DFT results

Calculations on HfWAu8 (Cmmm) with PET-MAD-S 1.6 (machine-learned potential) (remark: without LO-TO splitting) yield a highest-frequency Γ mode without LO–TO splitting of 166 cm⁻¹.
Calculations on La4Cu3Ge (Pmm2, No. 25) (biaxially strained by +2.4% in the (001) plane) with PET-MAD-S 1.6 (machine-learned potential) (remark: without LO-TO splitting) yield a highest-frequency Γ mode without LO–TO splitting of 166 cm⁻¹.
With MACE-MPA-0 (machine-learned potential), we obtain for LaSnSbS6 (P312) (remark: without LO-TO splitting) a highest-frequency Γ mode without LO–TO splitting of 296 cm⁻¹.
Calculations on AlPS2Se2 (P1, No. 1) with DFT-PBEsol (remark: without LO-TO splitting) yield a highest-frequency Γ mode without LO–TO splitting of 515 cm⁻¹.